Computed values

| Compound | Space group | Theory | Electron effective mass [m_e] |
|---|---|---|---|
| Al2SSe2 | Imm2 | r2SCAN meta-GGA | 0.38 |
| WScN3 | Pmc2_1 | r2SCAN meta-GGA | 0.60 |